DFT results

We ran DFT (r2SCAN) on the (201) surface of Er2Al (Pnma) and found that its E<sub>surf</sub> is 1.32 J/m^2. We ran DFT (r2SCAN) on SrPbCl<sub>2</sub>F<sub>2</sub>(100) surface (P4mm, #99) and found that its E<sub>surf</sub> is 0.52 J/m^2. When Bi<sub>8</sub>In<sub>4</sub>Nb<sub>3</sub>ReO<sub>28</sub>(01-1) surface (P1, #1) is calculated with DFT (r2SCAN) (remark: may be polar), the E<sub>surf</sub> is 0.70 J/m^2. We ran DFT (r2SCAN) on Pt<sub>2</sub>Ge(001) surface (I4/mmm, #139) and found that its E<sub>surf</sub> is 1.20 J/m^2. We ran r²SCAN+rVV10 on Tl<sub>2</sub>HgSnSe<sub>4</sub>(110) surface (I-42m, #121) and found that its E<sub>surf</sub> is 0.31 J/m^2. We ran DFT (r2SCAN) on zirconium diantimonide(321) surface (Pnnm, #58) and found that its E<sub>surf</sub> is 0.92 J/m^2. We ran rev-vdW-DF2 on Bi<sub>3</sub>Sb(10-14) surface (R3m, #160) and found that its E<sub>surf</sub> is 0.40 J/m^2. We ran r²SCAN+rVV10 on Cu<sub>3</sub>VTe<sub>2</sub>Se<sub>2</sub>(021) surface (Cmm2, #35) (remark: may be polar) and found that its E<sub>surf</sub> is 0.73 J/m^2. When Tm<sub>6</sub>CoBi<sub>2</sub>(10-10) surface (P-62m, #189) is calculated with DFT (r2SCAN), the E<sub>surf</sub> is 0.90 J/m^2. When RePt<sub>8</sub>(411) surface (I4/mmm, #139) is calculated with DFT (r2SCAN), the E<sub>surf</sub> is 1.89 J/m^2. When Hg<sub>7</sub>AuIn<sub>32</sub>Se<sub>24</sub>(010) surface (P1, #1) is calculated with r²SCAN+rVV10, the E<sub>surf</sub> is 0.45 J/m^2. When spinel Y<sub>2</sub>CdS<sub>4</sub>(111) surface is calculated with DFT (r2SCAN), the E<sub>surf</sub> is 0.77 J/m^2. When BaAu<sub>2</sub>Zn<sub>2</sub>(001) surface (I4/mmm, #139) is calculated with r²SCAN+rVV10, the E<sub>surf</sub> is 0.96 J/m^2. We ran DFT (r2SCAN) on Sr<sub>8</sub>Pd<sub>23</sub>MoO<sub>32</sub>(110) surface (I-4m2, #119) and found that its E<sub>surf</sub> is 1.47 J/m^2. When Li<sub>3</sub>BaGe<sub>2</sub>(40-1) surface (C2/m, #12) is calculated with DFT (r2SCAN), the E<sub>surf</sub> is 0.42 J/m^2. We ran DFT (r2SCAN) on YCuSn(10-12) surface (P6<sub>3</sub>mc, #186) and found that its E<sub>surf</sub> is 1.21 J/m^2. When the (31-1) surface of ScHfN2 (C2/m) is calculated with DFT (r2SCAN), the E<sub>surf</sub> is 1.61 J/m^2. When monoclinic gallium(III) selenide(13-3) surface is calculated with DFT (r2SCAN), the E<sub>surf</sub> is 0.46 J/m^2. When SrCa<sub>3</sub>Pt(104) surface (Pbcm, #57) is calculated with DFT (r2SCAN), the E<sub>surf</sub> is 0.50 J/m^2. When Ni<sub>3</sub>Pd<sub>4</sub>(001) surface (C2/m, #12) is calculated with DFT (r2SCAN), the E<sub>surf</sub> is 1.87 J/m^2. We ran DFT (r2SCAN) on beta-mercury peroxide(010) surface and found that its E<sub>surf</sub> is 0.20 J/m^2. We ran r²SCAN+rVV10 on CdAlSbS(01-15) surface (R3m, #160) (remark: may be polar) and found that its E<sub>surf</sub> is 0.79 J/m^2. When the (2-1-12) surface of SrGeTeO6 (P312) is calculated with DFT (r2SCAN), the E<sub>surf</sub> is 1.03 J/m^2. We ran r²SCAN+rVV10 on AlI<sub>3</sub>Cl<sub>6</sub>(301) surface (C2/c, #15) and found that its E<sub>surf</sub> is 0.17 J/m^2.